Calculated properties

Q: What does harmonic transition-state theory on r2SCAN+rVV10//rev-vdW-DF2 give for the reaction between adsorbed cyclopentadienyl and an adsorbed oxygen atom on iridium (100) giving cyclo[CCHCHCHCH] and OH (both adsorbed) (remark: the same calculation in rev-vdW-DF2 missed its lab check on barriers)?
A: The 200 °C forward rate constant per site at unit coverages, log10(k/s⁻¹) is 1.6, the 300 °C forward rate constant per site at unit coverages, log10(k/s⁻¹) is 3.5, the 400 °C forward rate constant per site at unit coverages, log10(k/s⁻¹) is 4.8 and the log10 of the reverse rate constant in s⁻¹ at 300 °C, per site at unit coverages is 7.8.

Task: estimate the harmonic transition-state theory on RPBE//rev-vdW-DF2 result for the reaction Rh(MeCp)(chd)* → Rh(cyclo[CH2CHCHCHCHCH])(MeCp)* + H* on Rh(211) precovered with 1.7 (MeCp) per nm² (1.78 nm² cell, chd: 1,3-cyclohexadiene) (remark: an adsorbed state may be short-lived; the layer has a lower arrangement that the search missed; the barrier may be too high, as the path starts above the reactants' lowest state; the saddle has no imaginary mode on a rigid slab; DFT didn't follow the whole path; may be too fast, as any rise to the separated fragments isn't counted; the reactant is unbound in this method, so this means little).
Answer: log10 of the rate constant of the forward reaction in s⁻¹ at 200 °C -8.5, log10 of the rate constant of the forward reaction in s⁻¹ at 300 °C -5.0 and log10 of the rate constant of the forward reaction in s⁻¹ at 400 °C -2.5

Q: What does harmonic transition-state theory on RPBE//rev-vdW-DF2 give for BH3* → BH2* + H* on Mo(110) already carrying 2.7 × 10¹⁴ N(CH3)2/cm² (supercell area of 1.12 nm²)?
A: The log10 of the rate constant of the forward reaction in s⁻¹ at 200 °C is 11.3, the log10 of the rate constant of the forward reaction in s⁻¹ at 300 °C is 11.7, the log10 of the rate constant of the forward reaction in s⁻¹ at 400 °C is 12.0 and the log10 of the reverse rate constant in s⁻¹ at 300 °C, per site at unit coverages is 8.2.